First-principles data

1. polar dissociation of an isolated BFI2 molecule to BI2⁺ and F⁻ by electron impact: B2GP-PLYP-D3(BJ)//ωB97X-D3(BJ) (remark: not checked against measurements) reaction threshold energy from thermochemistry at 0 K 10.19 eV
2. gas-phase electron-impact dissociative ionization WF(OH) + e⁻ → OH⁺ + WF + 2e⁻: CCSD(T)//ωB97X-D3(BJ) (remark: not checked against measurements; a ground state's spin is unsure) reaction threshold energy from thermochemistry at 0 K 18.34 eV
3. dissociative attachment of a free electron to GeHI2 (gas phase, products GeI2⁻ and H): CCSD(T)//ωB97X-D3(BJ) (remark: not checked against measurements) reaction threshold energy from thermochemistry at 0 K -0.39 eV
4. the gas-phase dissociative electron attachment e⁻ + TaCl5(thf) → TaCl5⁻ + THF, thf: tetrahydrofuran: r²SCAN-D4//ωB97X-D3(BJ) (remark: not checked against measurements) reaction threshold energy from thermochemistry at 0 K -1.28 eV
5. H⁻ production by DEA to gas-phase TiH3 with TiH2 as the neutral fragment: PBE0-D3(BJ)//ωB97X-D3(BJ) (remark: not checked against measurements) reaction threshold energy from thermochemistry at 0 K 1.83 eV
6. gas-phase dissociative ionization e⁻ + SbCl2(SMe) → SbCl(SMe)⁺ + Cl + 2 e⁻: ωB97M-V//ωB97X-D3(BJ) (remark: not checked against measurements) reaction threshold energy from thermochemistry at 0 K 10.88 eV
7. gas-phase electron-impact dissociative ionization e + OsO2 → OsO⁺ + O + 2e: CCSD(T)//ωB97X-D3(BJ) (remark: not checked against measurements; a large triples correction; a ground state's spin is unsure) reaction threshold energy from thermochemistry at 0 K 15.34 eV
8. dissociative attachment of a free electron to TiOF (gas phase, products TiO⁻ and F): r²SCAN-D4//ωB97X-D3(BJ) (remark: not checked against measurements; an electronic state is unsure) reaction threshold energy from thermochemistry at 0 K 4.90 eV
9. gas-phase dissociative electron attachment e⁻ + GeMe3(SiMe3) → GeMe3⁻ + SiMe3: ωB97M-V//ωB97X-D3(BJ) (remark: not checked against measurements) reaction threshold energy from thermochemistry at 0 K 2.06 eV
10. gas-phase dissociative electron attachment e⁻ + InCl(NMe2)2 → InCl(NMe2) + NMe2⁻: PBE0-D3(BJ)//ωB97X-D3(BJ) (remark: not checked against measurements) reaction threshold energy from thermochemistry at 0 K 1.60 eV
11. the gas-phase dissociative ionization e⁻ + Ga(vinyl) → Ga + C2H3⁺ + 2 e⁻: B2GP-PLYP-D3(BJ)//ωB97X-D3(BJ) (remark: not checked against measurements) reaction threshold energy from thermochemistry at 0 K 11.65 eV
12. dissociative attachment of a free electron to CFClI2 (gas phase, products CFI2⁻ and Cl): PBE0-D3(BJ)//ωB97X-D3(BJ) (remark: not checked against measurements) reaction threshold energy from thermochemistry at 0 K 0.67 eV
13. gas-phase dissociative ionization e⁻ + MoO2MeCl → MoO2Me + Cl⁺ + 2 e⁻: ωB97M-V//ωB97X-D3(BJ) (remark: not checked against measurements) reaction threshold energy from thermochemistry at 0 K 17.44 eV
14. the gas-phase dissociative ionization e⁻ + B(OH) → B⁺ + OH + 2 e⁻: ωB97M-V//ωB97X-D3(BJ) (remark: not checked against measurements) reaction threshold energy from thermochemistry at 0 K 15.09 eV
15. gas-phase dissociative electron attachment e⁻ + VO(OMe) → VO⁻ + OCH3: B2GP-PLYP-D3(BJ)//ωB97X-D3(BJ) (remark: not checked against measurements; spin-contaminated) reaction threshold energy from thermochemistry at 0 K 3.04 eV
16. gas-phase dissociative electron attachment e⁻ + SiCl3(Me-amd) → SiCl2(Me-amd)⁻ (rearranged) + Cl, Me-amd: N,N'-dimethylacetamidinato: ωB97M-V//ωB97X-D3(BJ) (remark: not checked against measurements) reaction threshold energy from thermochemistry at 0 K 2.44 eV
17. polar dissociation of an isolated SiH2I molecule to SiHI⁺ and H⁻ by electron impact: ωB97M-V//ωB97X-D3(BJ) (remark: not checked against measurements) reaction threshold energy from thermochemistry at 0 K 10.43 eV
18. the gas-phase dissociative electron attachment e⁻ + Al(SH)3 → Al(SH)2⁻ + SH: PBE0-D3(BJ)//ωB97X-D3(BJ) (remark: not checked against measurements) reaction threshold energy from thermochemistry at 0 K 1.96 eV
19. the gas-phase dissociative electron attachment e⁻ + SiH2BrI → SiH2Br + I⁻: ωB97M-V//ωB97X-D3(BJ) (remark: not checked against measurements) reaction threshold energy from thermochemistry at 0 K 0.17 eV
20. gas-phase dissociative electron attachment e⁻ + IrMeCl3 → IrCl3⁻ + CH3: ωB97M-V//ωB97X-D3(BJ) (remark: not checked against measurements; a ground state's spin is unsure) reaction threshold energy from thermochemistry at 0 K -1.32 eV
21. the gas-phase dissociative electron attachment e⁻ + Al(SiH3)Cl2 → AlCl2⁻ + SiH3: r²SCAN-D4//ωB97X-D3(BJ) (remark: not checked against measurements) reaction threshold energy from thermochemistry at 0 K 0.69 eV
22. NH2⁻ + NbO(NH2)2 fragmentation channel in DEA to gaseous NbO(NH2)3: PBE0-D3(BJ)//ωB97X-D3(BJ) (remark: not checked against measurements; a structure keeps a stray imaginary mode) reaction threshold energy from thermochemistry at 0 K 3.39 eV
23. gas-phase electron-impact dissociative ionization e + ZrHF → ZrF⁺ + H + 2e: PBE0-D3(BJ)//ωB97X-D3(BJ) (remark: not checked against measurements) reaction threshold energy from thermochemistry at 0 K 9.68 eV
24. the gas-phase ion-pair formation e⁻ + WH2F3 → WHF3⁺ + H⁻ + e⁻: ωB97M-V//ωB97X-D3(BJ) (remark: not checked against measurements) reaction threshold energy from thermochemistry at 0 K 10.01 eV
25. gas-phase ion-pair formation e⁻ + AsCl2(NHMe) → AsCl(NHMe)⁺ + Cl⁻ + e⁻: B2GP-PLYP-D3(BJ)//ωB97X-D3(BJ) (remark: not checked against measurements) reaction threshold energy from thermochemistry at 0 K 6.77 eV
26. gas-phase dissociative electron attachment e⁻ + Sc(MeCp) → Sc + MeCp⁻: B2GP-PLYP-D3(BJ)//ωB97X-D3(BJ) (remark: not checked against measurements) reaction threshold energy from thermochemistry at 0 K 1.78 eV
27. the gas-phase dissociative electron attachment e⁻ + GeH3Cl → GeH2Cl⁻ + H: ωB97M-V//ωB97X-D3(BJ) (remark: not checked against measurements) reaction threshold energy from thermochemistry at 0 K 1.14 eV
28. gas-phase electron-impact dissociative ionization GaCl2(OH2) + e⁻ → H2O⁺ + GaCl2 + 2e⁻: ωB97M-V//ωB97X-D3(BJ) (remark: not checked against measurements) reaction threshold energy from thermochemistry at 0 K 13.07 eV
29. gas-phase ion-pair formation e⁻ + Zn(OiPr) → Zn⁺ + OiPr⁻ + e⁻: r²SCAN-D4//ωB97X-D3(BJ) (remark: not checked against measurements) reaction threshold energy from thermochemistry at 0 K 9.11 eV
30. gas-phase dissociative ionization e⁻ + MoO2(acac) → MoO(acac) + O⁺ + 2 e⁻, acac: acetylacetonato: ωB97M-V//ωB97X-D3(BJ) (remark: not checked against measurements; a ground state's spin is unsure) reaction threshold energy from thermochemistry at 0 K 20.16 eV
31. the gas-phase dissociative ionization e⁻ + Hf(NMe2)2(OEt) → Hf(NMe2)(OEt)⁺ + NMe2 + 2 e⁻: B2GP-PLYP-D3(BJ)//ωB97X-D3(BJ) (remark: not checked against measurements) reaction threshold energy from thermochemistry at 0 K 9.55 eV
32. gas-phase dissociative ionization e⁻ + HMe-amd → CH3NC(CH3)NH⁺ (rearranged) + CH3 + 2 e⁻, parent molecule: N,N'-dimethylacetamidine: r²SCAN-D4//ωB97X-D3(BJ) reaction threshold energy from thermochemistry at 0 K 9.46 eV